First-principles data

- Mn3PtPdNi7 (Fmmm): PET-OMat-S (machine-learned potential) (remark: without LO-TO splitting) top optical phonon 282 cm-1
- Co2Ru2NbTi (No. 44): MACE-MPA-0 (machine-learned potential) (remark: without LO-TO splitting) top optical phonon 323 cm-1
- Ag7Au3 (No. 12): PET-OMAD-S (machine-learned potential) (remark: without LO-TO splitting) top optical phonon 167 cm-1
- Pb4SnSe3Te2 (R-3m): GFN1-xTB (tight binding) (remark: without LO-TO splitting) top optical phonon 195 cm-1
- MoFeSe4 (No. 13): DFT (PBEsol) (remark: without LO-TO splitting) top optical phonon 300 cm-1
- Y2Ge2O7 (P43212): DFT (r2SCAN) (remark: without LO-TO splitting) top optical phonon 888 cm-1
- TlSrO6Br (No. 149): DFT (LDA) (remark: without LO-TO splitting) top optical phonon 649 cm-1
- Co4Ir3 (No. 160): DFT (PBEsol) (remark: without LO-TO splitting) top optical phonon 286 cm-1
- CuUBa2S6 (No. 225): SevenNet-l3i5 (machine-learned potential) (remark: without LO-TO splitting) top optical phonon 387 cm-1
- Fe3CrNb2 (No. 194): PET-OMat-S (machine-learned potential) (remark: without LO-TO splitting) top optical phonon 323 cm-1
- AgCuIn (I4/mmm): PET-MAD-S 1.6 (machine-learned potential) (remark: without LO-TO splitting) top optical phonon 174 cm-1
- Co10MoTa (No. 148): SevenNet-l3i5 (machine-learned potential) (remark: without LO-TO splitting) top optical phonon 300 cm-1
- SnS2, two-dimensional crystal, both in-plane lattice constants changed by +2.4%: PET-OMAD-S (machine-learned potential) (remark: without LO-TO splitting) top optical phonon 334 cm-1
- ordered MnCo2Sn0.75Si0.25 (No. 166): PET-OMat-S (machine-learned potential) (remark: without LO-TO splitting) top optical phonon 342 cm-1
- CdNi8 (No. 139): MACE-MPA-0 (machine-learned potential) (remark: without LO-TO splitting) top optical phonon 249 cm-1
- Ir3MoTi4 (No. 139): vdW-DF-cx (remark: without LO-TO splitting) top optical phonon 354 cm-1